HSE06 run on nitrogen on the oxygen site near the interface of a-Al2O3 on a-InGaZnO4, site with 2 Al and 2 In neighbors in amorphous Al2O3, 0.4 Å away from interface 2 (remark: one site in one model; includes a wider rearrangement of the stack; an unsure charge correction; this method missed its lab check; includes rebonding) finished: vertical defect level above the valence band edge of amorphous InGaZnO4, charge state +5 to +4 = 2.79 eV, relaxation energy after the vertical transition from charge +5 to +4 = 1.58 eV, configuration coordinate displacement ΔQ for the +5/+4 transition = 4.8 amu^½ Å
HSE06 run on interstitial O near the interface of amorphous HfO2 on amorphous InGaZnO4, 0.8 Å into the amorphous InGaZnO4 from interface 2, bonded to 1 Hf + 1 In + 1 O at charge +1, bonded to 1 Ga + 2 Hf at charge -2 (remark: one site in one model; this method missed its lab check; includes rebonding) finished: vertical defect level above the valence band edge of amorphous InGaZnO4, charge state +1 to 0 = 3.29 eV, relaxation energy after the vertical transition from charge +1 to 0 = 1.67 eV, configuration coordinate displacement ΔQ for the +1/0 transition = 6.3 amu^½ Å